Relaxed structures from a DFT study of F on O's site next to Mg on Hf's site in HfO2 (Pca21)

They can include metastable forms and reference structures, such as a clean host or a free molecule. Learned potentials proposed many of the starting structures, and made any amorphous part.

A periodic cell (FHf47MgO95, charge -3), relaxed in r2SCAN:
144
Lattice="-5.2462 -10.0603 5.0588 -5.2462 5.0301 -10.1176 5.2462 -5.0301 -10.1176" pbc="T T T"
Hf -0.138 -1.143 -17.684
O -1.348 -4.805 -16.456
O -1.414 0.194 -16.424
O -3.288 -2.875 -15.855
O -0.671 -2.145 -15.868
Hf -2.483 -6.151 -15.243
Hf 0.184 -3.853 -15.192
Hf -2.476 -1.209 -15.178
Hf -5.025 -8.863 -15.121
O -3.818 -5.246 -13.902
O -1.221 -4.808 -13.935
O -3.85 -0.199 -13.913
O -1.235 0.199 -13.882
O -1.917 -7.197 -13.555
O 0.704 -2.868 -13.355
O -4.514 -7.88 -13.292
O -1.921 -2.163 -13.332
O -4.521 -2.849 -13.235
Hf -0.2 -6.201 -12.732
Hf -5.394 -6.141 -12.681
Hf -2.825 -3.876 -12.642
Hf 2.463 -3.853 -12.637
Hf -0.188 -1.185 -12.629
Hf -2.797 1.168 -12.642
Hf -2.687 -8.751 -12.51
O -1.471 -10.012 -11.385
O 1.23 -5.271 -11.421
O -4.044 -5.19 -11.405
O -1.351 -4.891 -11.38
O 3.855 -4.826 -11.369
O -4.028 -0.187 -11.374
O -1.422 0.191 -11.358
O -4.057 -10.222 -11.34
O -0.978 -7.535 -11.317
O -5.955 -7.182 -10.815
O -3.29 -2.883 -10.771
O 1.922 -2.877 -10.833
O -0.696 -2.186 -10.802
O -5.938 -2.143 -10.786
O -3.316 2.184 -10.818
O -3.342 -7.893 -10.687
Hf -2.473 -11.242 -10.092
Hf -5.1 -8.874 -10.088
Hf 2.818 -6.179 -10.107
Hf -5.056 -3.879 -10.127
Hf 0.18 -3.929 -10.127
Hf -2.437 -1.192 -10.095
Hf -5.072 1.178 -10.111
Hf 0.145 -8.698 -10.022
Hf -2.237 -6.263 -10.01
O -1.251 -9.812 -8.865
O -3.853 -5.254 -8.856
O 1.462 -5.16 -8.853
O -3.838 -0.177 -8.861
O -6.461 0.202 -8.861
O -3.867 -10.284 -8.821
O -6.469 -4.822 -8.849
O 4.067 -4.83 -8.836
O -1.303 -4.638 -8.795
O -1.206 0.2 -8.839
O -1.911 -12.233 -8.294
O -7.179 -7.188 -8.29
O 3.324 -7.178 -8.288
O -4.547 -2.867 -8.298
O 0.703 -2.86 -8.276
O -7.185 -2.142 -8.291
O -4.537 2.179 -8.294
O -4.594 -7.93 -8.225
O 0.697 -7.942 -8.164
O -1.959 -2.101 -8.229
O -1.985 -7.164 -8.11
Hf -0.175 -6.17 -7.747
Hf -0.161 -11.17 -7.566
Hf -2.816 -8.928 -7.55
Hf -5.414 -6.199 -7.596
Hf -2.818 -3.862 -7.583
Hf -8.047 -3.838 -7.578
Hf 2.473 -3.834 -7.558
Hf -5.413 -1.163 -7.615
Hf -0.162 -1.183 -7.579
Hf -2.777 1.164 -7.589
Hf 2.432 -8.877 -7.529
O 1.269 -10.309 -6.355
O -1.475 -9.952 -6.375
O -4.069 -10.243 -6.295
O -9.275 -5.225 -6.292
O -4.043 -5.223 -6.311
O 1.21 -5.235 -6.34
O -1.405 -4.916 -6.307
O -6.658 -4.833 -6.314
O -4.008 -0.207 -6.338
O -1.395 0.19 -6.307
O -5.932 -7.183 -5.756
O -8.554 -2.873 -5.778
O -3.3 -2.88 -5.752
O -5.931 -2.156 -5.83
O -0.688 -2.184 -5.752
O -3.319 2.164 -5.788
O -0.676 -12.237 -5.738
O -3.287 -7.913 -5.697
F -0.671 -7.261 -5.693
O 1.923 -2.867 -5.742
Hf 0.17 -3.899 -5.068
Hf -5.096 -3.833 -5.065
Hf -2.44 -1.183 -5.055
Hf -2.429 -11.22 -5.05
Hf -5.084 -8.873 -5.037
Hf -7.692 -6.177 -5.018
Hf -2.494 -6.183 -5.026
Mg 0.272 -8.915 -4.926
O -3.849 -10.266 -3.783
O -1.238 -9.855 -3.804
O -3.827 -5.219 -3.795
O -6.406 -4.833 -3.768
O -1.222 -4.834 -3.79
O -3.824 -0.173 -3.824
O -1.2 0.185 -3.785
O -9.022 -5.188 -3.739
O -4.496 -2.827 -3.315
O -1.906 -12.228 -3.23
O -4.538 -7.895 -3.22
O -7.15 -7.219 -3.248
O -1.927 -7.173 -3.225
O 0.694 -2.874 -3.226
O -1.916 -2.154 -3.214
Hf -2.766 -8.903 -2.561
Hf -5.414 -6.195 -2.48
Hf -0.166 -6.228 -2.502
Hf -2.809 -3.852 -2.52
Hf -0.157 -1.169 -2.516
O -4.012 -10.258 -1.252
O -1.405 -9.852 -1.258
O -4.044 -5.17 -1.271
O -1.419 -4.808 -1.254
O -3.312 -7.882 -0.709
O -5.944 -7.232 -0.69
O -3.359 -2.815 -0.695
O -0.701 -2.161 -0.7
Hf -2.441 -11.226 0.002
Hf -5.056 -8.883 0.016
Hf -2.482 -6.169 0.003
O -3.862 -5.197 1.246
O -3.833 -10.258 1.288
O -4.547 -7.884 1.829
